{"compound": "barium dichloride", "space_group": "Fm-3m, No. 225", "system": "same cell size and shape as SrCl2", "expt.": "unstrained BaCl2 (Pnma): bulk modulus 47.2 GPa", "method": "SevenNet-0 (machine-learned potential)", "incompressibility [GPa]": 59}
{"compound": "MnFeIrNi5", "space_group": "Pmm2, No. 25", "method": "PET-OMat-S (machine-learned potential)", "E_f [eV/atom]": -0.1}
{"compound": "VW3S7Se", "space_group": "P3m1, No. 156", "method": "DFT (LDA)", "remark": "doubtful: the smearing may have much effect on the result", "total magnetic moment per atom [μB per atom]": 0.0}
{"compound": "TiVCN", "space_group": "P4/mmm, No. 123", "method": "PET-MAD-S 1.6 (machine-learned potential)", "C44 [GPa]": 111.5, "Poisson's ratio from the Hill-averaged bulk and shear moduli": 0.250, "aggregate compressional wave velocity V_P [km/s]": 8.960, "polycrystalline transverse sound velocity [km/s]": 5.171, "θ_D from the mean sound velocity [K]": 812.2}
{"compound": "NbSiC2", "space_group": "P3m1", "system": "-1.5% uniaxial strain along [1-100]", "method": "DFT (PBEsol)", "average DOS within approximately ±0.4 eV of the Fermi level [states/eV per atom]": 0.409, "strain energy [meV/atom]": 2.513, "tension-positive uniaxial stress [GPa]": -4.197}
{"compound": "FePd6Au", "space_group": "P4/mmm, No. 123", "system": "+1.5% (110) biaxial strain", "method": "DFT (PBE)", "strain perpendicular to the (110) plane [%]": -1.253}
{"compound": "SrAl2B2Se7", "space_group": "R32, No. 155", "method": "hybrid DFT (HSE06)", "calculated minimum direct band gap [eV]": 2.867}
{"compound": "Li2BiSbS4", "space_group": "Pmma, No. 51", "system": "under an applied pressure of 1.5 GPa", "method": "DFT (PBE)", "length of lattice vector a [angstrom]": 5.540, "b-axis lattice constant [angstrom]": 5.344, "c lattice constant [angstrom]": 11.11, "density [g/cc]": 4.775, "average distance from each atom to its closest neighbor [angstrom]": 2.672, "shortest Bi–neighbor distance in the first coordination shell [angstrom]": 2.672}
{"compound": "H2ZnSO5", "space_group": "P-1, No. 2", "system": "biaxially strained by -3.6% in the (100) plane, cell otherwise fixed", "method": "DFT (r2SCAN)", "electron effective mass [m₀]": 0.49}
{"compound": "Ta3B2Si", "space_group": "P-3m1, No. 164", "method": "PET-OMAD-S (machine-learned potential)", "C44 [GPa]": 82.52}
{"compound": "Na5InGe2", "space_group": "P21/m, No. 11", "method": "MACE-MPA-0 (machine-learned potential)", "remark": "without LO-TO splitting", "highest phonon wavenumber at q = 0 (without LO–TO splitting) [cm⁻¹]": 217}
{"compound": "ordered Hf0.5Zr0.5N", "space_group": "C2/m, No. 12", "system": "under uniaxial strain of -3.6% in the [010] direction", "method": "DFT (PBEsol)", "average DOS within approximately ±0.2 eV of the Fermi level [states/eV per atom]": 0.302}